Calculated properties

HSE06 hybrid DFT gives O on Ge's site in diamond-cubic Ge (space group Fd-3m) (remark: an unsure finite-size correction; a less sure level; this method missed its lab check on levels) a zero-phonon energy for electron capture at a centre of charge 0 of 0.51 eV.
r²SCAN+rVV10 with HSE06 band edges gives B_i in GeAsSe (space group Pnna, #52) (remark: a lower state may be missing) a ZPL for capture of a valence-band hole (initial charge state -1) of 1.36 eV, a relaxation energy E_rel (hole capture, initial charge -1) of 0.12 eV, an average phonon energy for hole capture in charge state -1 of 21 meV, a HR factor S, lower limit (h⁺ capture, charge state -1) of 5.8, a classical hole capture barrier (q = -1) of 3.11 eV and an emission linewidth at 300 K for hole capture by the -1 charge state of 0.19 eV.
DD-RSH-CAM gives Zr_Sr in cubic STO (space group Pm-3m, #221) a ZPL for capture of a valence-band hole (initial charge state +1) of 3.87 eV, a relaxation energy E_rel (hole capture, initial charge +1) of 1.01 eV, an average phonon energy for hole capture in charge state +1 of 93 meV, a HR factor S, lower limit (h⁺ capture, charge state +1) of 10.9, a classical hole capture barrier (q = +1) of 2.03 eV and a free-to-bound emission peak (radiative hole capture, initial q = +1) of 2.86 eV.
HSE06 hybrid DFT predicts that Ru_i in zinc-blende gallium(III) phosphide (remark: a lower state may be missing; this method missed its lab check on levels) has a zero-phonon energy for electron capture at a centre of charge +1 of 1.31 eV, a lattice reorganization energy λ (e⁻ capture, initial q = +1) of 0.21 eV, an average phonon energy for electron capture in charge state +1 of 28 meV, a lower limit on the Huang–Rhys factor for electron capture by a center of charge +1 of 7.4, a configuration-coordinate crossing-point barrier for electron capture by the +1 charge state of 1.48 eV and a PL peak position for radiative electron capture by the +1 charge state of 1.10 eV.
HSE06 hybrid DFT predicts that Co_Al in ordered Sc0.125Al0.875N (space group Cm, #8) (alloy with ordered site occupancy, 2a crystallographic site with 4 adjacent nitrogen atoms, 1.91 Å away on average) (remark: this method missed its lab check on levels) has a zero-phonon energy for electron capture at a centre of charge 0 of 3.30 eV, a lattice reorganization energy λ (e⁻ capture, initial q = 0) of 0.67 eV, an average phonon energy for electron capture in charge state 0 of 85 meV, a lower limit on the Huang–Rhys factor for electron capture by a center of charge 0 of 7.9, a configuration-coordinate crossing-point barrier for electron capture by the 0 charge state of 2.58 eV and a PL peak position for radiative electron capture by the 0 charge state of 2.63 eV.
HSE06 hybrid DFT gives Cl on S's site in 2H-WS2 (space group P63/mmc) (remark: this method missed its lab check on levels) a ZPL for capture of a valence-band hole (initial charge state 0) of 1.05 eV, a relaxation energy E_rel (hole capture, initial charge 0) of 0.41 eV, an average phonon energy for hole capture in charge state 0 of 23 meV, a HR factor S, lower limit (h⁺ capture, charge state 0) of 17.6, a classical hole capture barrier (q = 0) of 0.24 eV and a free-to-bound emission peak (radiative hole capture, initial q = 0) of 0.64 eV.
DD-RSH-CAM gives Cr_Ba in tetragonal BTO (space group P4mm, #99) (remark: the perfect host is probably unstable at 0 K; this method missed its lab check on levels) a ZPL for capture of a valence-band hole (initial charge state 0) of 2.57 eV, a relaxation energy E_rel (hole capture, initial charge 0) of 1.29 eV, an average phonon energy for hole capture in charge state 0 of 66 meV, a HR factor S, lower limit (h⁺ capture, charge state 0) of 19.3, a classical hole capture barrier (q = 0) of 0.32 eV and a free-to-bound emission peak (radiative hole capture, initial q = 0) of 1.28 eV.
DD-RSH-CAM predicts that Nb_Mg in magnesia (space group Fm-3m, #225) has a zero-phonon energy for electron capture at a centre of charge +3 of 4.73 eV, a lattice reorganization energy λ (e⁻ capture, initial q = +3) of 1.43 eV, an average phonon energy for electron capture in charge state +3 of 89 meV, a lower limit on the Huang–Rhys factor for electron capture by a center of charge +3 of 16.1, a configuration-coordinate crossing-point barrier for electron capture by the +3 charge state of 1.90 eV and a PL peak position for radiative electron capture by the +3 charge state of 3.30 eV.
DD-RSH-CAM gives Ce_Si in α-quartz silicon dioxide (remark: not checked against measurements) a ZPL for capture of a valence-band hole (initial charge state -1) of 6.87 eV, a relaxation energy E_rel (hole capture, initial charge -1) of 1.51 eV, an average phonon energy for hole capture in charge state -1 of 94 meV, a HR factor S, lower limit (h⁺ capture, charge state -1) of 16.0, a classical hole capture barrier (q = -1) of 4.78 eV and a free-to-bound emission peak (radiative hole capture, initial q = -1) of 5.37 eV.
HSE06 hybrid DFT predicts that Ta_i in ordered Hf0.5Zr0.5O2 (space group P-1, #2) (ordered alloy) (remark: a lower state may be missing; this method missed its lab check on levels) has a ZPL for capture of a valence-band hole (initial charge state +3) of 3.03 eV, a relaxation energy E_rel (hole capture, initial charge +3) of 0.77 eV, an average phonon energy for hole capture in charge state +3 of 72 meV, a HR factor S, lower limit (h⁺ capture, charge state +3) of 10.7, a classical hole capture barrier (q = +3) of 1.65 eV and a free-to-bound emission peak (radiative hole capture, initial q = +3) of 2.26 eV.
HSE06 hybrid DFT gives Fe_In in ordered In0.125Al0.875N (space group Cm, #8) (ordered alloy) (remark: this method missed its lab check on levels) a ZPL for capture of a valence-band hole (initial charge state -1) of 3.32 eV, a relaxation energy E_rel (hole capture, initial charge -1) of 0.67 eV, an average phonon energy for hole capture in charge state -1 of 87 meV, a HR factor S, lower limit (h⁺ capture, charge state -1) of 7.7, a classical hole capture barrier (q = -1) of 2.62 eV and a free-to-bound emission peak (radiative hole capture, initial q = -1) of 2.65 eV.
r²SCAN with HSE06 band edges predicts that Na_Si in beta-silicon nitride (remark: an unsure finite-size correction) has a zero-phonon energy for electron capture at a centre of charge -2 of 3.16 eV, a lattice reorganization energy λ (e⁻ capture, initial q = -2) of 1.09 eV and an emission bandwidth at 300 K for electron capture by a center of charge -2 of 0.75 eV.